DFT results

product complex (PC) for the ligand exchange Pt(CH3)F5(g) + Al(CH3)3(g) → Pt(CH3)2F4(g) + Al(CH3)2F(g), S = 1 | ωB97X-D3(BJ) | length of the shorter additional bond between the reactants (F-Al): 1.76 Å | MBO(F–Al) for the shorter additional inter-reactant bond: 0.75 | d(F–Al) of the longer extra bond linking the two reactants: 1.89 Å | Mayer bond order of the longer additional F-Al bond between the two reactants: 0.51 | overall charge on the first reactant's atoms by Hirshfeld (stockholder) partitioning: -0.41 e | summed atomic spin populations Σρ_spin of the reactant 1 fragment: 0.91